Simulation summary

Task: estimate the LDA result for Au1 Ni1 Ti2 (space group P4mm).
Answer: atomic volume 14.3 Å³ per atom

Task: estimate the HSE06 result for Ni8 Pd1 (space group I4/mmm) (remark: doubtful: the cell isn't fully relaxed).
Answer: atomic volume 11.9 Å³ per atom